otherwise unpassivated Si(001)-(2×1), reaction SiH2Cl* → SiH2* + Cl* (decomposition of an adsorbed fragment; the group's Cl moves to a surface Si atom that is two bonds from its site, and its Si atom bonds to a surface Si atom that is bonded to its site) at neighbouring atoms of two dimers in one row (Si-SiH2Cl and Si-Cl), A = 2.36 nm² per surface cell by transition-state theory on HSE06-D3(BJ)//r2SCAN+rVV10 (remark: r2SCAN+rVV10 missed its lab check on barriers; a spin crossing wasn't calculated; its electronic state is in doubt) => log10 k (k in s⁻¹) at 400 °C 7.8, log10 k (k in s⁻¹) at 600 °C 8.8, log10 k (k in s⁻¹) at 800 °C 9.4, log10 k (k in s⁻¹) at 1000 °C 9.8